Calculated properties

| Compound | Space group | Functional | Theoretical smallest direct gap [eV] |
|---|---|---|---|
| HfWO5 | I4mm | HSE06@PBE | 3.297 |